DFT results

r2SCAN meta-GGA predicts that intermetallic HfAg₄Zn₅ (space group P4/mmm, No. 123) has a calculated energy band gap of 0.0 eV.
AK13 gives the calcium hafnium selenide Ca₆HfSe₈ (space group Fm3̄m, No. 225) a calculated energy band gap of 2.9 eV.
HSE03 gives a (110) slab of scandium ruthenium silicide Sc₄Ru₃Si (around 9 Å in thickness, indices relative to the ordered structure's axes) a calculated energy band gap of 0.0 eV.
r2SCAN meta-GGA gives the (110) surface of ScGa2N3 (space group Cmc21) (9.7 Å film) a calculated energy band gap of 2.6 eV.
HSE06 hybrid DFT gives the potassium lithium gold phosphide KLi₂Au₃P₂ (space group R3̄m, No. 166) (remark: doubtful) a calculated energy band gap of 0.2 eV.
GGA-PBEsol gives the (001) surface of Ba2NbO4 (space group I4/mmm) (13.2 Å film) a calculated energy band gap of 0.0 eV.
HSE06 hybrid DFT predicts that a (001) slab of hafnium tin oxide HfSnO₄ (≈10-Å-thick layer with the outermost O substituted by S, indices in the ordered crystal's lattice basis) has a calculated energy band gap of 1.9 eV.
r2SCAN+SOC predicts that intermetallic YPtAg (space group Cmcm, No. 63) has a calculated energy band gap of 0.0 eV.